First-principles data

We ran r2SCAN+rVV10 on a freestanding Al2O3 thin film with (010) surfaces and 10 cation layers derived from the bulk θ structure (C2/m) (indexed with a = 11.8 Å, b = 2.9 Å, c = 5.6 Å, coverage of 3 H2O per 64 Å² on each surface) (remark: not checked against measurements) and found that its surface stress along the 5.61 Å cell edge (tensile positive) is -1.04 N/m, its surface stress component perpendicular to the 5.61 Å axis (positive in tension) is -0.39 N/m and its unsigned shear surface stress along the cell's 5.61 Å side is 0.69 N/m.